Computed values

Compound	Space group	System	Theory	Remark	Result
β-silicon nitride	-	Ge-on-N substitution, on the N site with 3 Si neighbours at a mean 1.74 Å, net spin 0 μB at charge +3 and 1 μB at charge +2, in a metastable form at charge +2	HISS	it has rearranged away from the named sites; one charge is never the lowest (negative U); such values missed their lab check	spectral width of the emission at T = 0 K (e⁻ capture, initial q = +3) 0.52 eV
sapphire (alumina)	-	C at an interstitial site, net spin 0 μB at charge +4 and 1 μB at charge +3, in a metastable form at charge +4	HSE06	the same atoms are lower as another defect; an unsure charge correction; such values missed their lab check	spectral width of the emission at T = 0 K (e⁻ capture, initial q = +4) 0.88 eV
zinc blende gallium arsenide	-	Cr-on-Ga substitution, net spin 3 μB at charge 0 and 4 μB at charge -1	r²SCAN	such values missed their lab check	spectral width of the emission at T = 0 K (e⁻ capture, initial q = 0) 0.10 eV; spectral width of the emission at T = 0 K (h⁺ capture, initial q = -1) 0.10 eV
monoclinic hafnium oxide	P2_1/c, No. 14	missing O atom adjacent to a Nb-on-Hf substitution, on the O site with 3 Hf neighbours at a mean 2.08 Å, net spin 1 μB at charge +2 and 0 μB at charge +1	DD-r2SCAN	a lower electronic state was found; such values missed their lab check	spectral width of the emission at T = 0 K (e⁻ capture, initial q = +2) 0.47 eV
diamond (carbon)	-	substitutional Be, net spin 2 μB at charge 0 and 1 μB at charge -1	HSE06	the spin is unsure; such values missed their lab check	spectral width of the emission at T = 0 K (h⁺ capture, initial q = -1) 0.39 eV
silicon-I	-	substitutional Ni, net spin 1 μB at charge +1 and 0 μB at charge 0	HSE06	the spin is unsure; such values missed their lab check	spectral width of the emission at T = 0 K (e⁻ capture, initial q = +1) 0.13 eV
4H-silicon carbide	P6_3mc, No. 186	C interstitial, net spin 2 μB at charge 0 and 1 μB at charge -1, in a metastable form at charge -1	HISS	the spin is unsure; such values missed their lab check	spectral width of the emission at T = 0 K (h⁺ capture, initial q = -1) 0.45 eV
zinc blende Si0.5Ge0.5	-	Cd-on-Si substitution, an ordered alloy, net spin 1 μB at charge -1 and 0 μB at charge -2	r²SCAN	less sure for a partly filled level; such values missed their lab check	spectral width of the emission at T = 0 K (e⁻ capture, initial q = -1) 0.08 eV
diamond-cubic germanium	-	Zn at an interstitial site, net spin 1 μB at charge +1 and 0 μB at charge 0	DD-r2SCAN	such values missed their lab check	spectral width of the emission at T = 0 K (e⁻ capture, initial q = +1) 0.03 eV; spectral width of the emission at T = 0 K (h⁺ capture, initial q = 0) 0.04 eV
zircon-type hafnium silicate	-	missing Si atom, net spin 1 μB at charge -1 and 2 μB at charge -2, in a metastable form at charge -2	HISS	one charge is never the lowest (negative U); a lower electronic state was found; such values missed their lab check	spectral width of the emission at T = 0 K (h⁺ capture, initial q = -2) 0.54 eV
wurtzite gallium nitride	-	W at an interstitial site, net spin 1 μB at charge +3 and 2 μB at charge +2, in a metastable form at charge +3	HISS	such values missed their lab check	spectral width of the emission at T = 0 K (e⁻ capture, initial q = +3) 0.44 eV
ordered Hf0.5Zr0.5O2	Pc, No. 7	Co-on-Hf substitution, net spin 2 μB at charge +1 and 3 μB at charge 0, in a metastable form at charge 0	HSE06	the same atoms are lower as another defect; such values missed their lab check	spectral width of the emission at T = 0 K (e⁻ capture, initial q = +1) 0.47 eV
alpha-quartz silica	P3_221, No. 154	Ir at an interstitial site, net spin 1 μB at charge 0 and 0 μB at charge -1	HSE06	such values missed their lab check	spectral width of the emission at T = 0 K (e⁻ capture, initial q = 0) 0.53 eV; spectral width of the emission at T = 0 K (h⁺ capture, initial q = -1) 0.54 eV
2H-aluminum nitride	-	missing Al atom adjacent to an Y-on-Al substitution, net spin 2 μB at charge -1 and 1 μB at charge -2, in a metastable form at charge -2	HSE06	such values missed their lab check	spectral width of the emission at T = 0 K (h⁺ capture, initial q = -2) 0.45 eV
InGaZnO4	P2/m	vacancy of Ga, with its cations ordered, net spin 1 μB at charge -2 and 0 μB at charge -3	r²SCAN	one charge is never the lowest (negative U); the same atoms are lower as another defect; less sure for a partly filled level; such values missed their lab check	spectral width of the emission at T = 0 K (h⁺ capture, initial q = -3) 0.34 eV
sinoite (disilicon dinitride oxide)	-	missing N atom, net spin 1 μB at charge 0 and 0 μB at charge -1	HISS	the same atoms are lower as another defect; such values missed their lab check	spectral width of the emission at T = 0 K (e⁻ capture, initial q = 0) 0.67 eV; spectral width of the emission at T = 0 K (h⁺ capture, initial q = -1) 0.66 eV
monoclinic ZrO2	P21/c	Ru on Zr's site, net spin 2 μB at charge 0 and 1 μB at charge -1	HSE06	the host also self-traps holes; such values missed their lab check	spectral width of the emission at T = 0 K (h⁺ capture, initial q = -1) 0.52 eV